Computed values

crystal	space group	case	functional	remark	result
Ca3CdO4	Pmmm	(001) biaxial strain, ε∥ = -1.5%, ε⊥ = 0	PBEsol	-	εs 15.0
YAgSn	F-43m	-	PBEsol+SOC	-	density of electronic states g(E) within roughly 0.2 eV on either side of the Fermi level 0.136 states/eV per atom
W3RhAl4	Cmmm	-	LDA	-	formation enthalpy -0.16 eV per atom
Cs2Sr2PBi	P4mm	+1.5% (100) biaxial strain	HSE12	-	calculated smallest valence-to-conduction band gap at the same k-point 1.594 eV
Na3YP2O8	C2/m	-	mTASK	-	calculated E_gap 7.81 eV
TaMo2N3	R32	-	optB88-vdW	-	atomic volume 10.5 Å³/atom
MgTiPtCu	F-43m	-	HSE06	-	elastic stiffness constant C44 82.97 GPa; polycrystalline Poisson's ratio ν (Hill average) 0.333; isotropic aggregate VP 4.798 km s⁻¹; transverse acoustic velocity vT in polycrystalline form 2.401 km s⁻¹; Debye temperature from elastic wave velocities 324.6 K
Sr2Ru2NiIrAs4	C222	-1.2% biaxial strain in the (010) plane	r2SCAN	without LO-TO splitting	ω_max(Γ) 284 cm^-1